Simulation summary

According to PBEsol, a neutral Ni vacancy (next to 2 Ca and 10 Ni) in CaNi8 in I4/mmm (27-atom cell, Ca-rich) has a defect formation energy of 0.84 eV.
According to r2SCAN, a neutral Cu vacancy in Ti6CuZn in P4/mmm (32-atom cell, from the pure elements) has a defect formation energy of 2.82 eV.
At the HISS level, the (100) surface of Rb2CuAuCl2Br4 in I4/mmm (14.8 Å film) (remark: doubtful: it includes the strain energy of another functional's geometry) shows an E_surf of 0.11 J/m².
At the r2SCAN level, the Cl(S) defect in chromium disulfide in Pa3̄, #205 (x_Cl = 6.25%) shows a cell parameter a of 5.793 Å, an average bond length at the dopant site (4 nearest neighbors) of 2.561 Å and a volumetric strain based on volume per atom of 1.420 %.
According to rVV10, Mg3Sn5O8 in P4mm has a hole effective mass (harmonic mean over directions) of 1.529 m₀.
According to r2SCAN+D3(BJ), SbNbSe₄ in C2/m, #12 has an average volume per atom of 25.8 Å³ per atom.
According to PBEsol, the (110) surface of V₃Al in Fm3̄m, #225 (thickness t = 4.2 Å) has a mean density of states in a window of roughly ±0.2 eV centred on E_F of 1.078 states/eV per atom.
At the PET-OMat-S (machine-learned potential) level, the (001) surface of La₂Ni₃Si₂ in C2/m, #12 (thickness t = 11.9 Å) shows an E_surf of 1.28 J/m².
According to PBEsol, the H(N) defect (site 2 of 3) in Nb₄VN₅ in P6̄m2, #187 (1 of 20 replaced) has a substitution energy of 4.49 eV.
At the HSE06 level, the (100) surface of RbNa₂AuO₂ in Pnnm, #58 (thickness t = 11.2 Å) shows an E_surf of 0.55 J/m².
At the HSE06 level, Ta₈Ni in I4/mmm, #139 shows a mean density of states in a window of roughly ±0.2 eV centred on E_F of 0.632 states/eV per atom.
At the r2SCAN level, YGa₂AlN₄ in Pmm2, #25 shows a strong-absorption onset (α = 10 μm⁻¹) of 3.481 eV, an optical reflectivity at a wavelength of 589 nm of 19.21 %, an index of refraction at 589 nm of 2.560, an extinction coefficient at 589 nm of 0.000, an index of refraction at 193 nm of 2.471 and an extinction coefficient at 193 nm of 1.673.